First-principles data

At the r2SCAN+rVV10 level, ZnNa<sub>2</sub>SiSe<sub>4</sub> (space group P4/nbm) shows a shear modulus of 16 GPa and a Young modulus of 41 GPa.

At the r2SCAN+rVV10 level, cesium scandium gallium telluride (CsSc<sub>12</sub>Ga<sub>6</sub>Te<sub>12</sub>) (space group P-62m) shows a shear modulus of 18 GPa and a Young modulus of 46 GPa.

According to r²SCAN, cobalt nickel germanide (CoNi<sub>3</sub>Ge<sub>4</sub>) (space group Pm) has a shear modulus of 75 GPa and a Young modulus of 194 GPa.

According to r2SCAN+U, WAs<sub>2</sub>O<sub>7</sub> (space group C2) has a shear modulus of 22 GPa and a Young modulus of 50 GPa.

At the r2SCAN+U level, Cr<sub>3</sub>Cs<sub>8</sub>TeO<sub>16</sub> (space group Pm) shows a shear modulus of 11 GPa and a Young modulus of 29 GPa.

At the r2SCAN+U level, Zn15Ni13Al2O30(OH)2 (space group Cm) shows a shear modulus of 65 GPa and a Young modulus of 175 GPa.

At the r²SCAN level, PbTa7O19 (space group P2) shows a shear modulus of 52 GPa and a Young modulus of 143 GPa.

According to GGA-PBEsol, Ta<sub>3</sub>W<sub>5</sub>Mo<sub>4</sub> intermetallic (space group C2/m) has a shear modulus of 129 GPa and a Young modulus of 335 GPa.

At the r²SCAN level, Ti<sub>4</sub>GdC<sub>2</sub>O<sub>4</sub> (space group Cmcm) shows a shear modulus of 142 GPa and a Young modulus of 350 GPa.

At the r²SCAN level, Au<sub>2</sub>Ti<sub>4</sub>SiN<sub>2</sub> (space group P6<sub>3</sub>/mmc) shows a shear modulus of 65 GPa and a Young modulus of 174 GPa.

At the r²SCAN level, GaSiAsO<sub>6</sub> (space group P312) shows a shear modulus of 136 GPa and a Young modulus of 342 GPa.

According to r2SCAN+rVV10, LiBaPt intermetallic (space group P4/nmm) has a shear modulus of 18 GPa and a Young modulus of 47 GPa.

At the r2SCAN+rVV10 level, lithium cadmium vanadium selenide (Li<sub>3</sub>Cd<sub>28</sub>VSe<sub>32</sub>) (space group P-42m) shows a shear modulus of 13 GPa and a Young modulus of 35 GPa.

According to r²SCAN, LiTa<sub>4</sub>Os<sub>5</sub> intermetallic (space group C2/m) has a shear modulus of 145 GPa and a Young modulus of 373 GPa.

At the r²SCAN level, calcium titanium oxide (CaTi<sub>2</sub>O<sub>5</sub>) (space group Cmcm) shows a shear modulus of 53 GPa and a Young modulus of 143 GPa.

According to r²SCAN, SiS<sub>2</sub> (space group C2/c) has a shear modulus of 14 GPa and a Young modulus of 34 GPa.

At the r2SCAN+rVV10 level, lead tin iodide (PbSnI<sub>6</sub>) (space group P-3m1) shows a shear modulus of 4 GPa and a Young modulus of 10 GPa.

At the r²SCAN level, TiAlAcSrO<sub>6</sub> (space group P4/nmm) shows a shear modulus of 122 GPa and a Young modulus of 301 GPa.

At the r²SCAN level, tantalum niobium nitride (Ta<sub>7</sub>Nb<sub>12</sub>N<sub>20</sub>) (space group R-3m) shows a shear modulus of 204 GPa and a Young modulus of 507 GPa.

At the r²SCAN level, calcium bismuth oxide (Ca<sub>2</sub>Bi<sub>2</sub>O<sub>7</sub>) (space group Pnma) shows a shear modulus of 69 GPa and a Young modulus of 173 GPa.

According to r2SCAN+rVV10, cesium neodymium cobalt silicide (CsNd<sub>12</sub>Co<sub>12</sub>Si<sub>12</sub>) (space group Cmmm) has a shear modulus of 19 GPa and a Young modulus of 46 GPa.

According to r²SCAN, calcium titanium molybdenum nitride (CaTi<sub>2</sub>MoN<sub>4</sub>) (space group P6<sub>3</sub>/mmc) has a shear modulus of 130 GPa and a Young modulus of 332 GPa.

According to r²SCAN, KSc8Zr12C16S2Cl6 (space group C2/m) has a shear modulus of 40 GPa and a Young modulus of 99 GPa.

At the r²SCAN level, La5Se7 (space group C2/m) shows a shear modulus of 26 GPa and a Young modulus of 67 GPa.